- Cs4RbCl5 (I4/m): PBE enthalpy of formation -2.00 eV per atom
- AsBr3F6S3 (P1): r2SCAN+D4 enthalpy of formation -1.27 eV per atom
- AgCl5CsLa (Ima2): r2SCAN+rVV10 enthalpy of formation -2.18 eV per atom
- MnO4S (Cc): PBE enthalpy of formation -1.39 eV per atom; vs experimental value: MnO4S (Cmcm): formation enthalpy -1065.3 kJ/mol (298 K)